Simulation summary

| Compound | Case | Functional | Remark | Binding energy Eb of the zirconium 3d5/2 level with respect to the vacuum level of the surface without adsorbates (calibrated to one measured line) [eV] |
|---|---|---|---|---|
| OH-terminated m-ZrO2(-111) (4.5 bridging OH nm⁻²) | surface Zr atom (bonded to 6 O, and to O of the adsorbate; 1.8 Å below the adsorbate-free surface's top heavy atom) beside reacted MeSO3H (split into CH3O3S (on Zr) and H (on O)), coverage 0.75 × 10¹⁴ cm⁻² | r²SCAN ΔSCF on r²SCAN+rVV10 geometries | its lab check passed, but had no case like this; its calibration, in a metal, may not carry over; other products may be lower; less sure for a transition metal in a compound | 186.27 |